Computed values

crystal	symmetry	system	theory	remark	result
ordered Sn0.8Ge0.2Se2	C2/m, monoclinic	2D form, layer count 1	HSE06+D3	-	⟨dNN⟩ 2.645 Å; vertical distance between the top and bottom atoms 3.236 Å; unit cell dimension a 3.769 Å; lattice parameter b 32.60 Å
CaPd3Si2	Imm2, orthorhombic	substitutional germanium impurity at the silicon site (GeSi) (site 2 of 2), 1 in every 12 substituted	r²SCAN	-	average DOS within approximately ±0.4 eV of the Fermi level 0.350 states/eV per atom
Au6PdSn	P-6m2, hexagonal	substitutional antimony impurity at the tin site (SbSn), 1 in every 6 substituted	r2SCAN+rVV10	-	average DOS within approximately ±0.4 eV of the Fermi level 0.308 states/eV per atom
AgAu4Ga2La (11-20) surface	R-3m, rhombohedral	film thickness 4.4 Å	r2SCAN+D4	-	calculated Eg 0.0 eV
Ta2WCo9	P4/mmm	neutral W vacancy, 48-atom cell	r²SCAN	-	mean outward relaxation of the nearest neighbours around the defect -0.040 Å; maximum host-atom displacement 0.080 Å
IrLaNi2	R3m, rhombohedral	-	HSE06	-	average DOS within approximately ±0.2 eV of the Fermi level 0.428 states/eV per atom; ⟨vF⟩ 4.743 10⁵ m/s
ordered ScTe0.25Se0.75	Pmmm, orthorhombic	neutral selenium-on-tellurium antisite (SeTe), pure-element reservoirs, 32-atom supercell	r²SCAN	-	defect formation energy -1.2 eV
Ge4S6SeTe	-	2D form	r2SCAN+rVV10	doubtful: it includes the strain energy of another functional's geometry	E_form -0.2 eV atom⁻¹